ScNiC2 in P4/nmm, #129, neutral carbon-site vacancy (V_C), site 2c at 0.25 0.25 0.65, C-rich | DFT (r2SCAN) | unrelaxed formation energy E_f: 1.54 eV | ΔM_net: 0.0 μ_B
monoclinic Fe4Al13, neutral aluminum-site vacancy (V_Al), site 2a at 0 0 0, Al-rich | DFT (r2SCAN) | unrelaxed formation energy E_f: 1.90 eV | ΔM_net: 0.0 μ_B
ω-tungsten diboride, neutral boron-site vacancy (V_B), site 2b at 0 0 0.25, B-rich | DFT (r2SCAN) | unrelaxed formation energy E_f: -0.54 eV | ΔM_net: 0.0 μ_B
ScPd2Ag in P4/mmm, #123, neutral palladium-site vacancy (V_Pd), Pd-rich | DFT (r2SCAN) | unrelaxed formation energy E_f: 2.16 eV | ΔM_net: 0.0 μ_B
RbCu4Se3 in P4/mmm, #123, neutral selenium-site vacancy (V_Se), site 1b at 0 0 0.5, Se-rich | DFT (r2SCAN) | unrelaxed formation energy E_f: 2.78 eV | ΔM_net: 0.0 μ_B
AgZn2AlSe4 in I-42m, #121, neutral silver-site vacancy (V_Ag), Ag-rich | DFT (r2SCAN) | unrelaxed formation energy E_f: 1.35 eV
Y3Sc2Al3O12 garnet, neutral yttrium-site vacancy (V_Y), Y-rich | DFT (r2SCAN) | unrelaxed formation energy E_f: 16.18 eV | ΔM_net: 3 μ_B
Ba2YGaS5 in P-1, #2, neutral sulfur-site vacancy (V_S), site 2i at -0.01 0.24 0.49, S-rich | r²SCAN+rVV10 | unrelaxed formation energy E_f: 3.34 eV | ΔM_net: 0.0 μ_B
Pd2Al in Pnma, neutral Pd vacancy, site 4c at 0.16 0.25 0.57, Pd-rich | DFT (r2SCAN) | unrelaxed formation energy E_f: 1.90 eV | ΔM_net: 0.0 μ_B
wurtzite manganese selenide, neutral manganese-site vacancy (V_Mn), Mn-rich | DFT (r2SCAN) | unrelaxed formation energy E_f: 3.79 eV | ΔM_net: 3 μ_B
La2Rh7 in R-3m, #166, neutral lanthanum-site vacancy (V_La), site 6c at 0 0 0.35, La-rich | DFT (r2SCAN) | unrelaxed formation energy E_f: 4.90 eV | ΔM_net: 0.0 μ_B
V8N in P42/mnm, #136, neutral nitrogen-site vacancy (v_N), N-rich | DFT (r2SCAN) | unrelaxed formation energy E_f: 4.32 eV | ΔM_net: 0.1 μ_B
Ag2HgGeS4 in I-42m, #121, neutral silver-site vacancy (V_Ag), Ag-rich | DFT (r2SCAN) | unrelaxed formation energy E_f: 1.12 eV
NdRh2P2 in P4/nmm, neutral P vacancy, site 2b at 0.75 0.25 0.5, P-rich | DFT (r2SCAN) | unrelaxed formation energy E_f: 1.51 eV | ΔM_tot (excluding 4f moments): 0.0 μ_B
TiNiP in Pnma, neutral Ti vacancy, Ti-rich | DFT (r2SCAN) | unrelaxed formation energy E_f: 2.38 eV | ΔM_net: 0.0 μ_B
V2CAs in P63/mmc, #194, neutral carbon-site vacancy (v_C), C-rich | DFT (r2SCAN) | unrelaxed formation energy E_f: 2.02 eV | ΔM_net: 0.0 μ_B
Ga2Ti7O6 in C2/m, neutral Ti vacancy, site 4i at 0.34 0 0.04, Ti-rich | DFT (r2SCAN) | unrelaxed formation energy E_f: 3.62 eV | ΔM_net: 0.0 μ_B
SiAsTe3 in R-3, #148, neutral arsenic-site vacancy (V_As), As-rich | r²SCAN+rVV10 | unrelaxed formation energy E_f: 1.39 eV
Ba7Ir6O19 in C2/m, #12, neutral barium-site vacancy (V_Ba), site 4i at 0.07 0 0.66, Ba-rich | DFT (r2SCAN) | unrelaxed formation energy E_f: 7.23 eV | ΔM_net: 0.0 μ_B
fcc cobalt, neutral single vacancy (V_Co), Co-rich | DFT (r2SCAN) | unrelaxed formation energy E_f: 1.86 eV | ΔM_net: -1.6 μ_B
Y2Ir3Si5 in Ibam, #72, neutral iridium-site vacancy (V_Ir), site 4a at 0 0 0.25, Ir-rich | DFT (r2SCAN) | unrelaxed formation energy E_f: 3.23 eV | ΔM_net: 0.0 μ_B
Sr3MgGeN4 in Pnna, #52, neutral nitrogen-site vacancy (V_N), site 8e at 0.02 0.08 0.66, N-rich | DFT (r2SCAN) | unrelaxed formation energy E_f: 3.09 eV | ΔM_net: 1 μ_B
NbVP in Pnma, neutral V vacancy, V-rich | DFT (r2SCAN) | unrelaxed formation energy E_f: 1.62 eV | ΔM_net: 0.0 μ_B
Cu2In2Te3S in C2, #5, neutral sulfur-site vacancy (V_S), S-rich | r²SCAN+rVV10 | unrelaxed formation energy E_f: 3.60 eV | ΔM_net: 0.0 μ_B
SrScSi4N7 in P63mc, #186, neutral strontium-site vacancy (V_Sr), Sr-rich | DFT (r2SCAN) | unrelaxed formation energy E_f: 7.97 eV | ΔM_net: 0.0 μ_B
In2SbAs in I-42d, neutral In vacancy, In-rich | r²SCAN+rVV10 | unrelaxed formation energy E_f: 3.71 eV
Pd5SnP in P4/mmm, #123, neutral palladium-site vacancy (V_Pd), site 1a at 0 0 0, Pd-rich | DFT (r2SCAN) | unrelaxed formation energy E_f: 1.15 eV | ΔM_net: 0.0 μ_B
SrCuAs2O7 in P21/c, #14, neutral oxygen-site vacancy (V_O), site 4e at 0.1 0.16 0.89, O-rich | DFT (r2SCAN) | unrelaxed formation energy E_f: 2.64 eV | ΔM_net: 0.0 μ_B
Mg30CdZnO32 in P4/mmm, #123, neutral magnesium-site vacancy (V_Mg), site 8t at 0.25 0.5 0.25, Mg-rich | DFT (r2SCAN) | unrelaxed formation energy E_f: 9.43 eV
orthorhombic barium fluoride in Pnma, #62, neutral fluorine-site vacancy (V_F), site 4c at 0.47 0.25 0.83, F-rich | DFT (r2SCAN) | unrelaxed formation energy E_f: 6.66 eV | ΔM_net: 1 μ_B
β-copper(II) orthovanadate, neutral vanadium-site vacancy (v_V), V-rich | DFT (r2SCAN) | unrelaxed formation energy E_f: 14.73 eV | ΔM_net: 1 μ_B
Zn4OS3 in P-43m, #215, neutral oxygen-site vacancy (V_O), O-rich | DFT (r2SCAN) | unrelaxed formation energy E_f: 4.66 eV | ΔM_net: 0.0 μ_B